Compound & System & Method & Remark & Result \\
\hline
reaction CH$_2$CHCCH$_2$O* + O* → CHCHCCH$_2$O* + OH* on the Ru(10-11) surface & - & harmonic transition-state theory on optB88-vdW//rev-vdW-DF2 & the same calculation in rev-vdW-DF2 missed its lab check on barriers & log10 of the forward rate constant in site⁻¹ s⁻¹ at 200 °C and unit coverages 0.8; log10 of the forward rate constant in site⁻¹ s⁻¹ at 300 °C and unit coverages 3.0; log10 of the forward rate constant in site⁻¹ s⁻¹ at 400 °C and unit coverages 4.6; log10 k$_b$ (s⁻¹ per site, unit coverages) at 300 °C 5.5 \\
reaction CH$_2$CH(CH)O* + O* → CH$_2$CH(C)O* + OH* on the Mo(321) surface & - & harmonic transition-state theory on RPBE//rev-vdW-DF2 & - & log10 of the forward rate constant in site⁻¹ s⁻¹ at 200 °C and unit coverages 0.4; log10 of the forward rate constant in site⁻¹ s⁻¹ at 300 °C and unit coverages 2.7; log10 of the forward rate constant in site⁻¹ s⁻¹ at 400 °C and unit coverages 4.3; log10 k$_b$ (s⁻¹ per site, unit coverages) at 300 °C -0.5 \\
dissociation of AlH$_2$(hfac)* into AlH$_2$* and hfac* on Rh(111) & hfac: hexafluoroacetylacetonate & harmonic transition-state theory on rev-vdW-DF2 & this method missed its lab check on barriers; only an estimate, as no saddle converged & log10 k$_{fwd}$ (s⁻¹) at 200 °C 1.4; log10 k$_{fwd}$ (s⁻¹) at 300 °C 3.4; log10 k$_{fwd}$ (s⁻¹) at 400 °C 4.8; log10 of the probability of reaction per surface impingement from the gas at 300 °C 0.0 \\